First-principles data

AlTaCSi [No. 160], (11-20) face, film thickness 4.5 Å by r2SCAN → work function 4.13 eV
MgCu2-type SrPt2 by optB88-vdW → D(E) averaged from about 0.4 eV below to about 0.4 eV above E_F 0.548 states/eV per atom
TiSiC2 [P3m1], N substituting for C (site 6 of 6), 1 in 18 by PBEsol → lattice parameter a 3.172 angstrom, c-axis length 15.86 angstrom, mean distance between the dopant and its 4 nearest neighbours 1.948 angstrom, ΔV/V (per-atom volumes) -0.501 %
In4GaBAl2Sb8 [Cm] by PBEsol → ΔH_mix relative to In2GaAlSb4 (Pm) and In2BAlSb4 (Pm) 2.157 meV atom⁻¹
Hg2STe [No. 115], point defect P_S, biaxial ε_∥ = -0.5% on (001), doping level 1/8 by SCAN (remark: doubtful: it includes the strain energy of another functional's geometry) → energy of substitution 0.88 eV
iridium zinc aluminum boride Ir4ZnAlB4 [No. 12] by PBE → D(E) averaged from about 0.2 eV below to about 0.2 eV above E_F 0.220 states/eV per atom
sodium lithium silver iodide NaLiAg6I8 [No. 216] by PBE+D3 (remark: doubtful: it includes the strain energy of another functional's geometry) → E_f -0.65 eV/atom
paratellurite (TeO2), (001) face, film thickness 9.3 Å by LDA (remark: doubtful: it includes the strain energy of another functional's geometry) → surface energy σ 0.77 J/m²
GeSe, neutral point defect V_Se in a sheet, 36 atoms per supercell by PBE → vertical distance between the top and bottom atoms 2.716 angstrom, average outward relaxation of the first-neighbor shell around the defect -0.445 angstrom, maximum host-atom displacement 0.749 angstrom
LaMn2Ir2As12 [C2/m] by PBE → volume per atom 18.3 Å3/atom
Zn4Hg4S4TeSe3 [No. 156] by MACE-MPA-0 (machine-learned potential) → volume per atom 26.1 Å3/atom
barium phosphide Ba5P4 [No. 62], (001) face, film thickness 8.4 Å by PBEsol → electron affinity 1.34 eV
Mo3SeS2Te3, 2D sheet by PBEsol → E_f -0.55 eV/atom
indium gallium aluminum nitride In2Ga2AlN5 [No. 44], point defect C_N (next to 2 Al and 2 In), x_C = 10% by PBEsol (remark: doubtful: the moment doesn't fit the electron count, so bands are partly filled on this k-mesh) → total spin magnetic moment of the cell 0.867 μ_B, maximum spin magnetic moment on a single atom 0.247 μ_B
barium scandium sulfide Ba3Sc2S6 [No. 69], point defect La_Ba (13-fold site), 1 of 9 replaced by PBEsol → energy of substitution 0.33 eV
TiGe2O6 [C222] by PBEsol → mean high-frequency relative permittivity 2.958, orientationally averaged refractive index in the long-wavelength limit 1.720
SbPO4 [No. 11] by HSE06@PBE → theoretical band gap E_g 4.93 eV
vanadium nickel silicide VNiSi [No. 216], neutral point defect Vac_V, pure-element reservoirs, 24-atom supercell by PBEsol → E_f 0.33 eV
willemite-II Si3N4, point defect C_N, 1 of 16 replaced by PBE → total spin magnetic moment of the cell 0.999 μ_B, maximum spin magnetic moment on a single atom 0.346 μ_B
CdI2-type HfSe2, 2D sheet, 4-layer by PBE+D3(BJ) → average nearest-neighbor distance ⟨d_NN⟩ 2.672 angstrom, vertical distance between the top and bottom atoms 21.42 angstrom, mean interlayer distance 6.082 angstrom
TaMoS2Se2 [No. 187] by LDA (remark: doubtful) → D(E) averaged from about 0.4 eV below to about 0.4 eV above E_F 0.402 states/eV per atom
B2 NiAl [No. 221], (110) face, film thickness 10.2 Å by PBEsol (remark: doubtful: it includes the strain energy of another functional's geometry) → surface energy σ 1.85 J/m²
gallium aluminum nitride Ga4AlN5 [No. 160], point defect Cd_Ga (site 2 of 4), 1 of 16 replaced by MACE-MPA-0 (machine-learned potential) → energy of substitution 3.09 eV
gallium indium oxide GaInO3 [No. 161] by PBE → E_f -1.60 eV/atom
HfZrBr3Cl3 [No. 157], point defect Se_Cl, x_Se = 11.1% by PBE+D3(BJ) → D(E) averaged from about 0.4 eV below to about 0.4 eV above E_F 0.171 states/eV per atom
AgBiCrMoO8 [No. 82] by PBE (remark: doubtful) → hole effective mass m_h* harmonically averaged over directions 6.379 m_0
hafnium zirconium titanium nitride HfZrTiN3 [No. 156], neutral point defect V_Hf, 24 atoms per supercell by PBE → D(E) averaged from about 0.4 eV below to about 0.4 eV above E_F 0.317 states/eV per atom
scandium gallium nitride ScGaN2 [No. 5] by PBE → mean separation ⟨d⟩ between gallium and its 6 closest neighbors 2.186 angstrom
intermetallic Hf2Ga [No. 140] by PBEsol → E_f -0.44 eV/atom
monoclinic NiP2, (001) face, film thickness 14.5 Å by PBE → work function 5.00 eV
hafnium titanium nitride HfTiN2 [No. 123] by PBE → E_f -1.72 eV/atom
SnGeSeTe [No. 6], 2D sheet, 2-layer by rev-vdW-DF2 (remark: doubtful: the gap is so narrow that the bands may be crossed or inverted) → theoretical band gap E_g 0.09 eV